We ran TASK on a tin-for-nickel substitution (Sn_Ni) in Ni2SiO4 (Fd-3m, cubic) (1/8 substitution) and found that its net spin moment of the cell is 13.97 μB and its largest spin moment on one atom is 1.695 μB. When the (010) surface of Ag2CdSiS3Se (Cm, monoclinic) (film thickness 3.9 Å) is calculated with HSE06, the ionization energy is 6.17 eV. When a neutral aluminum-site vacancy (V_Al) in Ti3AlC (Cmcm, orthorhombic) (30-atom supercell) is calculated with LDA, the density of states within about 0.4 eV of the Fermi level is 0.795 states/eV per atom. We ran HSE06 on a neutral silver-site vacancy (V_Ag) (next to 6 Ag, 1 Al and 7 Mg) in Mg3Ag4Al (R-3m, rhombohedral) (32-atom supercell) and found that its density of states within about 0.4 eV of the Fermi level is 0.245 states/eV per atom.